- NaBa2Ta3O9 (P-3m1), neutral Ta interstitial (Ta_{i}), 30-atom supercell: DFT-r2SCAN maximum atomic displacement in the host lattice 1.029 Å
- Ta3NbV2C3 (Cm), neutral vanadium interstitial, 27-atom supercell: DFT-r2SCAN maximum atomic displacement in the host lattice 0.216 Å
- Y4AsSe3 (Cmmm), neutral Se interstitial (Se_{i}), 32-atom supercell: DFT-r2SCAN maximum atomic displacement in the host lattice 0.521 Å
- Co3Se4O10Cl2 (C2/m), neutral O vacancy (site 2 of 3), 38-atom cell: DFT-r2SCAN maximum atomic displacement in the host lattice 0.466 Å
- uranium diboride (P6/mmm), neutral O interstitial (O_{i}), 36-atom supercell: DFT-r2SCAN maximum atomic displacement in the host lattice 0.247 Å
- Pt2GeSi (P21/m), neutral N interstitial, 32-atom cell: DFT-r2SCAN maximum atomic displacement in the host lattice 0.486 Å
- ordered Cd0.5Hg0.5S (I-42d), neutral Cu interstitial (Cu_{i}), 32-atom supercell: DFT-r2SCAN maximum atomic displacement in the host lattice 1.128 Å
- Sc7Hf2 (P-31m), neutral H interstitial (H_{i}), 27-atom supercell: DFT-r2SCAN maximum atomic displacement in the host lattice 0.025 Å
- Zr2TiGeO8 (I-4), neutral Zr interstitial (Zr_{i}), 24-atom supercell: DFT-HSE06 maximum atomic displacement in the host lattice 2.517 Å
- Mg14MnBi (P-6m2), neutral Mn interstitial (Mn_{i}), 32-atom supercell: DFT-r2SCAN maximum atomic displacement in the host lattice 0.836 Å
- Ti4SiC2As (P-6m2), neutral Si interstitial, 32-atom cell: DFT-r2SCAN maximum atomic displacement in the host lattice 0.829 Å
- Rb3NaRu2O8 (P-3m1), neutral Rb interstitial (Rb_{i}), 28-atom supercell: DFT-r2SCAN maximum atomic displacement in the host lattice 0.894 Å